DFT results

cubic SnBaO₃ was studied in DFT (PBE), where its theoretical band gap equals 1.16 eV. When it is measured, the band gap is 3.1 eV (perovskite).
Within HSE06@PBE, Cd2HgS3 (Imm2) is found to have a theoretical band gap of 1.34 eV.
Within HSE06@PBE, AlGa₂As₂Sb (Cm) is found to have a theoretical band gap of 0.95 eV.
Mo₃WN₂ (Cm) (-4.5% equibiaxial strain in (001), other strain components zero) was studied in PW91, where its theoretical band gap equals 0.00 eV.
Within GW (G0W0 from PBEsol), wurtzite MgO is found to have a theoretical band gap of 5.69 eV. When MgO (rocksalt, Fm-3m) is measured, the band gap is 7.5 eV (direct).
Within mBJ, stannite-type SnCdCu₂Te₄ (under 1.5 GPa) is found to have a theoretical band gap of 0.31 eV.
Within PBE0, ZrHfSr₂O₆ (I4/m) is found to have a theoretical band gap of 6.21 eV.
TaNb₂TiC₄ (P2/m) (+3.6% [010] uniaxial strain, lateral dimensions fixed) was studied in DFT (PBEsol), where its theoretical band gap equals 0.00 eV.